Computed values

r²SCAN-D4//ωB97X-D3(BJ) run on gas-phase protolytic ligand exchange between MoF5 and (CH3)3CNH2 forming Mo((CH3)3CNH)F4 and HF (remark: the same calculation in ωB97M-V missed its lab check on activation energies) finished: enthalpy of activation at 298 K (doublet pathway, from separated reactants) = -21.9 kJ/mol
one-shot HSE06 on r²SCAN+rVV10 orbitals and geometries run on a free-standing (101) film of 6 cation layers cut from tetragonal (P42/nmc) ZrO2, indexed on a 3.6 × 3.6 × 5.2 Å cell, bare, doped with 1 Ca for Zr and 1 O vacancy per 45 Å² cell, dopants in the outermost cation layer (remark: not checked against measurements) finished: solution energy per Ca, taking up rock-salt CaO and giving off monoclinic ZrO2 = -1.524 eV per Ca